Within PBEsol, As substituting for Fe (next to 4 Fe and 4 Ga) in D03 Fe3Ga (Fm-3m) (1 in 24) is found to have a N(E) within ~0.4 eV of EF of 0.887 states/eV per atom, a spin polarization P close to the Fermi level of -27.72 % and a highest spin moment of any atom of 2.416 Bohr magnetons. rhombohedral Ag3Cu2 (#166) was studied in LDA, where its N(E) within ~0.4 eV of EF equals 0.289 states/eV per atom.